Calculated properties

* ordered AlAs0.25Sb0.75 in Amm2: r2SCAN average volume per atom 27.8 Å³ per atom